First-principles data

[diffusion Monte Carlo on cohesion (with LDA's fixed nodes, against r²SCAN+rVV10)] Ba6Si2OS (R-3): DMC correction to the cohesive energy = -0.36 eV per atom